Calculated properties

| crystal | space group | case | theory | density of states within about 0.4 eV of the Fermi energy [states/eV per atom] |
|---|---|---|---|---|
| HfZr2 | P-62m | Nb-for-Zr substitution (next to 6 Hf and 6 Zr), 1 of 24 replaced | GGA-PBEsol | 1.144 |
| Hf4MgS8 | C2/m | Br-for-S substitution (site 2 of 3), 1 of 16 replaced | r2SCAN+SOC | 0.352 |
| Al2C4Ta5W | P-3m1 | neutral Ta antisite on the Al site, supercell of 48 atoms | HSE | 0.237 |
| Hf2MoN3 | P-6m2 | neutral N self-interstitial, supercell of 48 atoms | r2SCAN+D3(BJ) | 0.349 |
| Ge7Mo3SiTa | Pm | neutral vacant Ge site (next to 5 Ge and 5 Mo), supercell of 24 atoms | GGA-PBEsol | 0.497 |
| Mo2RuTi2 | I4/mmm | Sc-for-Ti substitution, 1 of 10 replaced | GGA-PBEsol | 0.585 |
| In6MgZr5 | P-1 | Ti-for-Zr substitution (next to 8 In, 1 Mg and 3 Zr), 1 of 10 replaced | HSE | 0.447 |
| ordered Ba1.5Sr1.5Mg | C2/m | - | GGA-PBEsol | 1.271 |